Crystal, Space group, System, Functional, Remark, Result
amorphous Sn-Zn oxide (Sn:Zn = 1:1), -, -, r2SCAN, a learned potential made the glass; not checked against measurements, share of linked metal-oxygen polyhedra that share a corner 76 %; share of linked metal-oxygen polyhedra that share an edge 23 %; share of linked metal-oxygen polyhedra that share a face 1 %
non-crystalline InGaZnO4 formed by cooling at 270 kelvin per picosecond, -, "O atom (bonded to 1 In, 1 Ga and 1 Zn; 3.72 Å from the defect) at an O vacancy (charge 0; the missing O was bonded to 1 In, 1 Ga and 2 Zn; nearest metals Ga at 1.5 Å, Zn at 1.8 Å, In at 2.3 Å, Zn at 2.6 Å and Ga at 3.4 Å)", LAK on r²SCAN geometries, such values missed their lab check; a learned potential made the glass; the structure isn't a minimum in HSE06; includes a lasting rearrangement of the glass, ¹⁷O C_Q 4.49 MHz
pristine Pt(111), -, "ordered monolayer of the thiol C4H10S (R-SH → RS* + ½ H2, R = butyl)", r²SCAN+rVV10 on rev-vdW-DF2 geometries, this kind of calculation missed its lab check, "coverage Γ of lowest E per molecule (tested at 3.75, 4.28 and 5) 3.75 molecules/nm²"
the reaction cyclo[CH2CH2CHCHCH]* → CpH* + H* on Si-terminated NbSi2(10-12), -, -, optB88-vdW//rev-vdW-DF2, "the same calculation in rev-vdW-DF2 missed its lab check; the surface itself rearranges; the barrier may be far too high, as the path may not begin at the reactant's lowest pose", activation barrier relative to the adsorbed reactant 1.39 eV
SiH3SiHSiH3* → SiH3SiH* + SiH3* on Si-terminated C54-TiSi2(111), -, -, harmonic transition-state theory on rev-vdW-DF2, this method missed its lab check on barriers; the saddle has no imaginary mode on a rigid slab, "log10 of the forward rate coefficient in s⁻¹ at 200 °C 9.1; log10 of the forward rate coefficient in s⁻¹ at 300 °C 9.3; log10 of the forward rate coefficient in s⁻¹ at 400 °C 9.5; 300 °C reverse rate constant per site at unit coverages, log10(k/s⁻¹) 8.5"
"methylated amorphous SiO2 (a model of SiOCH), with 2.8 Si-CH3 and 1.4 OH per nm²", -, "reaction O-H* + Ru(EtCp)2 → O-Ru(EtCp)* + EtCpH (Ru(EtCp)2 = bis(ethylcyclopentadienyl)ruthenium) at a full inhibitor layer of butanoic acid (bound by nPrCOOH + OH* → C4H7O2* + H2O; 0.7 per nm²), 1.45 nm² cell", r²SCAN+rVV10, not checked against measurements; one patch of a glass that a learned potential made; the slab may have a lower form, "transition-state energy relative to the separated reactants 1.75 eV; energy barrier with respect to the adsorbed state 2.44 eV; ΔE‡ shift of the TS level by the inhibitor (inhibited − uninhibited, best site on each) 0.57 eV; reaction energy before product desorption, relative to the separated reactants 1.01 eV; energy of the separated products relative to the separated reactants 2.53 eV"
anatase TiO2 with 1 N for O and 1 F for O in 8 formula units, -, "lowest arrangement found, stress-free, space group Cmm2, the ideal anatase cell's axes a ≤ b", r²SCAN+rVV10, not checked against measurements, unit cell parameter a 3.780 angstrom; b 3.809 angstrom; lattice constant c 9.530 angstrom; cell volume divided by the number of formula units 34.30 Å3
two-atom system of uncharged Al and Sr in free space, -, lowest electronic state found, scalar-relativistic r²SCAN, -, energy difference ΔE between the second-lowest and lowest electronic configurations found at a separation of 1.2 Å 0.19 eV; energy difference ΔE between the second-lowest and lowest electronic configurations found at a separation of 1.3 Å 0.53 eV; energy difference ΔE between the second-lowest and lowest electronic configurations found at a separation of 1.4 Å 0.56 eV; energy difference ΔE between the second-lowest and lowest electronic configurations found at a separation of 1.5 Å 0.49 eV; energy difference ΔE between the second-lowest and lowest electronic configurations found at a separation of 1.6 Å 0.38 eV; energy difference ΔE between the second-lowest and lowest electronic configurations found at a separation of 1.8 Å 0.08 eV
β-Si3N4(0001) substrate with reactive-site densities of 6.0 NH2/nm² and 6.0 NH/nm², -, "reaction N-Hf(NH2)2(NMe2)* + NH3 → N-Hf(NH2)3* + HNMe2 (co-reactant's ligand exchange; following N-H* + Hf(NMe2)4 → N-Hf(NMe2)3* + HNMe2 and then N-Hf(NMe2)3* + NH3 → N-Hf(NH2)(NMe2)2* + HNMe2 and then N-Hf(NH2)(NMe2)2* + NH3 → N-Hf(NH2)2(NMe2)* + HNMe2; the grafted Hf is bonded to one N, one NH and one NH2 of the surface), 1.50 nm² cell", r²SCAN+rVV10, -, "transition-state interatomic distance of the H–N bond made in the reaction 1.32 angstrom; transition-state interatomic distance of the Hf–N bond made in the reaction 2.26 angstrom; R(N-H) in the transition-state geometry, bond broken 1.28 angstrom; R(Hf-N) in the transition-state geometry, bond broken 2.28 angstrom; minimum possible magnitude of the imaginary frequency at the saddle point 1227 cm⁻¹"
gas-phase dissociative ionization e⁻ + ZnH(hmds) → Zn(hmds)⁺ + H + 2 e⁻, -, hmds: bis(trimethylsilyl)amido, B2GP-PLYP-D3(BJ)//ωB97X-D3(BJ), not checked against measurements, thermochemical onset at 0 K 10.74 eV
"interstitial B at the MoSi2(110)/TaN(0001) coincidence interface (tetragonal MoSi2, Ta-terminated WC-type TaN)", -, "one solute atom per 0.71 nm², matched at 4:9 surface cells, rotated by 0.1°, TaN strained by 2.8% and 2.5%", PBEsol, "the same calculation in r2SCAN missed its lab check; an idealized interface, with no sites tried inside the TaN; the conductor would break within itself first", "Rice-Wang strengthening energy per solute atom (positive = strengthening, negative = embrittling), solute remaining on the MoSi2 surface 0.45 eV"
one Ru ad-atom on Ru(0001) covered by 1.0 ML of pseudomorphic Al, -, -, r²SCAN+rVV10, not checked against measurements; the added element's arrangement is assumed, hopping barrier along the easiest diffusion direction 0.373 eV
anatase-type TiO2 with Zr occupying 5 of the Ti sites in 8 formula units, -, "one quasi-random cell, stress-free, space group P2, the ideal anatase cell's axes a ≤ b", PBEsol on r²SCAN+rVV10 geometries, not checked against measurements, mean Born dynamical charge of titanium in the a direction 5.95 e; average Born effective charge of Ti along the b axis 5.95 e; average Born effective charge of Ti along the c axis 5.17 e; mean Born dynamical charge of zirconium in the a direction 5.82 e; average Born effective charge of Zr along the b axis 5.82 e; average Born effective charge of Zr along the c axis 5.30 e
amorphous oxide with a metal composition of In:Ga:Zn = 3:2:1, -, "In atom (neighbours O at 2.04, 2.05, 2.12 and 2.34 Å; nearest metal Ga at 3.15 Å; 2.19 Å from the defect) at an O vacancy (charge +1; the missing O was bonded to 2 In and 2 Ga; nearest metals Ga at 1.8 Å, Ga at 1.9 Å, In at 2.2 Å, In at 2.4 Å and Ga at 3.5 Å)", LAK on r²SCAN geometries, not checked against measurements; a learned potential made the glass; the isotropic part lacks core polarization; this form is never the stable one in HSE06, isotropic part of the ¹¹⁵In hyperfine tensor -47.4 MHz; principal ¹¹⁵In hyperfine coupling constant of least magnitude -41.8 MHz; principal hyperfine parameter Aii of ¹¹⁵In (second largest in magnitude) -50.0 MHz; principal value of A(¹¹⁵In) with the largest magnitude -50.4 MHz
ZrO2 with the monoclinic P21/c structure and 6.25% cationic substitution by Si, -, "clamped to the polar phase's (001) plane at -1% biaxial strain, in its own lowest orientation, one quasi-random Zr30Si2O64 cell", PBEsol, not checked against measurements; the monoclinic phase is strongly distorted, relative energy with respect to the ferroelectric Pca2_1 film -27.3 meV per formula unit
B2Rh3Y, "P6/mmm, #191", r2SCAN structure, PBEsol, -, mean Fermi velocity vF 5.96 ×10⁵ m/s